First-principles data

| formula | system | functional | remark | log10(r_net / s⁻¹) per site at 150 °C, competing reactions neglected | log10(r_net / s⁻¹) per site at 250 °C, competing reactions neglected | log10(r_net / s⁻¹) per site at 350 °C, competing reactions neglected |
|---|---|---|---|---|---|---|
| hydroxylated monoclinic HfO2(-111) slab with a terminal OH density of 2.3 nm⁻² and a bridging OH density of 2.3 nm⁻² | reaction O-H* + HfCl4 → O-HfCl3* + HCl at a full inhibitor layer of butanethiol (bound by BuSH + OH* → C4H9S* + H2O; 3.8 per nm²), less one molecule per cell,, 1.31 nm² surface unit cell, gas-phase pressure of 10 Pa | transition-state theory on ωB97M-V//r2SCAN+rVV10 | not checked against measurements; from a constrained structure, not a true saddle; with estimated vibrations | 3.4 | 4.1 | 4.1 |